First-principles data

SevenNet-l3i5 (machine-learned potential) gives lanthanum copper oxytelluride (P4/nmm) a cell volume per atom of 20.5 A^3/atom.
SevenNet-0 (machine-learned potential) gives CdGeZn2Sn2O8 (C2/m) a cell volume per atom of 13.4 A^3/atom.
TPSS gives InAl3Ga2N6 (Pm) a cell volume per atom of 11.7 A^3/atom.
SevenNet-0 (machine-learned potential) gives VAlBi (P3112) a cell volume per atom of 19.3 A^3/atom.